Calculated properties

Within HSE06 hybrid DFT, the Ga_In–Mo_In pair in bixbyite In2O3 (charge +2, spin 1/2, on the In site with 6 O at a mean 2.19 Å and the In site with 6 O at a mean 2.19 Å, about C1 symmetry, nucleus: In with 6 O at 2.14 to 2.34 Å, 3.39 Å from the atom with the most spin) (remark: the isotropic part lacks core polarization) is found to have an indium-115 isotropic HFC constant of 59.9 MHz and an anisotropic ¹¹⁵In hyperfine interaction constant b (A∥ = a + 2b) of 0.99 MHz.
Within r2SCAN on HSE06 geometries, Ga on P's site in zinc-blende InP (F-43m) (charge +3, spin 1/2, about Cs symmetry, nucleus: In with 4 P at 2.54 to 2.59 Å, 5.72 Å from the atom with the most spin, mean of 2 alike) (remark: this charge is never the stable one; the isotropic part lacks core polarization; in a test radical the isotropic part was over 25% off the all-electron value) is found to have an indium-115 isotropic HFC constant of 52.5 MHz and an anisotropic ¹¹⁵In hyperfine interaction constant b (A∥ = a + 2b) of 10.2 MHz.